Calculated properties

fluorinated α-Al2O3(0001), with 15.3 F per nm², reaction Al* + 3 F* + SiI4(g) → Al vacancy + AlF2I(g) + SiFI3(g) at a top Al atom (originally bonded to 3 O and 3 F), 1.37 nm² cell by r2SCAN+rVV10 (remark: this method missed its lab check on which materials etch) => energy of the overall reaction per atom removed 4.60 eV
crystalline YF$_3$ [Pnma], etch reaction YF3(s) + HI(g) → YF2I(g) + HF(g) by r2SCAN+rVV10 => energy of the overall reaction per atom removed 4.82 eV
crystalline ScF$_3$ [Pm-3m], etch reaction ScF3(s) + 3 Hacac(g) → Sc(acac)3(g) + 3 HF(g) by HSE06-D3(BJ)//r2SCAN+rVV10 (remark: only r2SCAN+rVV10 has a lab check's verdict) => energy of the overall reaction per atom removed 2.37 eV
bulk ZnF2 [P42/mnm], etch reaction ZnF2(s) + C2H6(g) → ZnF(C2H5)(g) + HF(g) by r2SCAN+rVV10 => energy of the overall reaction per atom removed 3.57 eV
fluorinated ($\bar{1}$11) surface of monoclinic HfO$_2$ with 18.3 F atoms per nm², reaction Hf* + 4 F* + 2 SiBr4(g) → Hf vacancy + HfF2Br2(g) + 2 SiFBr3(g) at a top Hf atom (originally bonded to already come out onto the surface, 6.3 Å from its site, and has 6 F), in a rebuilt form of the surface, 1.31 nm² cell by HSE06-D3(BJ)//r2SCAN+rVV10 (remark: r2SCAN+rVV10 missed its lab check on which materials etch; the surface has many rebuilt forms, and lower ones may exist; the surface is metastable, as it has a lower form) => energy of the overall reaction per atom removed 2.05 eV
bulk MnCl2 [R-3m], etch reaction MnCl2(s) + 2 Hhfac(g) → Mn(hfac)2(g) + 2 HCl(g) by ωB97M-V//r2SCAN+rVV10 (remark: only r2SCAN+rVV10 has a lab check's verdict) => energy of the overall reaction per atom removed 1.92 eV
NiCl$_2$(10$\bar{1}$4) with an extra NiCl$_2$ formula unit, reaction Ni* + 2 Cl* + Hacac(g) → NiCl(acac)(g) + HCl(g) at the added Ni atom (originally bonded to 4 Cl), 1.44 nm² cell by HSE06-D3(BJ)//r2SCAN+rVV10 (remark: r2SCAN+rVV10 missed its lab check on which materials etch) => energy of the overall reaction per atom removed 1.20 eV
MgCl$_2$(10$\bar{1}$4), reaction Mg* + 2 Cl* + HCOOH(g) → Mg vacancy + MgCl(HCOO)(g) + HCl(g) at a top Mg atom (originally bonded to 5 Cl), 1.56 nm² cell by rev-vdW-DF2//r2SCAN+rVV10 (remark: r2SCAN+rVV10 missed its lab check on which materials etch) => energy of the overall reaction per atom removed 2.84 eV
SnF$_4$(001), reaction Sn* + 4 F* + 4 SiCl4(g) → Sn vacancy + SnCl4(g) + 4 SiFCl3(g) at a top Sn atom (originally bonded to 6 F), 1.65 nm² cell by r2SCAN+rVV10 (remark: this method missed its lab check on which materials etch) => energy of the overall reaction per atom removed 0.93 eV
InF$_3$(01$\bar{1}$2), reaction In* + 3 F* + HI(g) → In vacancy + InF2I(g) + HF(g) at a top In atom (originally bonded to 6 F), 1.17 nm² cell by HSE06-D3(BJ)//r2SCAN+rVV10 (remark: r2SCAN+rVV10 missed its lab check on which materials etch) => energy of the overall reaction per atom removed 3.71 eV
β-ZrF$_4$(100) slab, reaction Zr* + 4 F* + Hacac(g) → Zr vacancy + ZrF3(acac)(g) + HF(g) at a top Zr atom (originally bonded to 6 F), 1.54 nm² cell by RPBE//r2SCAN+rVV10 (remark: r2SCAN+rVV10 missed its lab check on which materials etch) => energy of the overall reaction per atom removed 0.75 eV
HfF$_4$ (amorphous), reaction Hf* + 4 F* + PMe3(g) → Hf vacancy + HfF4(PMe3)(g) at a top Hf atom (originally bonded to 6 F), 1.39 nm² cell by RPBE//r2SCAN+rVV10 (remark: not checked against measurements; one site of one small amorphous model) => energy of the overall reaction per atom removed 0.14 eV
amorphous HfO$_2$ film surface carrying 6.7 fluorine atoms per nm², reaction Hf* + 4 F* + Ga(NMe2)3(g) → Hf vacancy + HfF3(NMe2)(g) + GaF(NMe2)2(g) at a top Hf atom (originally bonded to 5 F and 1 O), 1.19 nm² cell by r2SCAN+rVV10 (remark: this method missed its lab check on which materials etch; one patch of a glass that a learned potential made; the surface is metastable, as it has a lower form) => energy of the overall reaction per atom removed 4.68 eV
GaF$_3$(01$\bar{1}$2) (5-fold-coordinated site), reaction Ga* + 3 F* + CH4(g) → Ga vacancy + GaF2(CH3)(g) + HF(g) at a top Ga atom (originally bonded to 5 F), 2.01 nm² cell by rev-vdW-DF2//r2SCAN+rVV10 (remark: r2SCAN+rVV10 missed its lab check on which materials etch) => energy of the overall reaction per atom removed 4.20 eV
clean Sc$_2$O$_3$(111), bixbyite (D5_3) structure, reaction Sc* + 3 Hacac(g) → Sc vacancy holding 3 H + Sc(acac)3(g) at a top Sc atom (originally bonded to 5 O), 1.67 nm² cell by RPBE//r2SCAN+rVV10 (remark: r2SCAN+rVV10 missed its lab check on which materials etch; the last uptake includes an O atom's return to its site) => energy of the overall reaction per atom removed -1.13 eV
CoCl2(10-14), reaction Co* + 2 Cl* + DME(g) → Co vacancy + CoCl2(DME)(g) (DME = 1,2-dimethoxyethane) at a top Co atom (originally bonded to 5 Cl), 1.49 nm² cell by RPBE//r2SCAN+rVV10 (remark: not checked against measurements) => energy of the overall reaction per atom removed 0.22 eV